Crystal	Case	Functional	Remark	N Bader charge (ground state) [e]	Bader charge on N in the core-hole state, including the charge of the hole [e]	Increase in the adsorbate's Bader electron population with the core hole (an overestimate of the charge transfer)
a-Si3N4 surface at coverages of 4.3 nm⁻² for NH2 and 4.3 nm⁻² for NH	N atom (in a molecule with no bond to the surface; bonded to H and 2 Si) of intact adsorbed SiMe3(NHSiMe3), coverage 0.86 per nm²	r2SCAN on r2SCAN+rVV10 geometries	one small patch, and a learned potential made the glass; the surface is metastable, as it has a lower form	-1.99	-1.58	0.09